[PBEsol] Sr2TiN2I2 in I4/mmm: calculated minimum direct energy gap = 0.486 eV